1. a stack of HfO2/SiO2 on Si(001) (model 2), interface 1, the upper (001) face of Si against SiO2: HSE (remark: one small model of the interface; this method missed its lab check) valence band edge of Si relative to that of amorphous SiO₂ 3.96 eV, electron barrier height from the Si CBM to the amorphous SiO₂ CBM 2.39 eV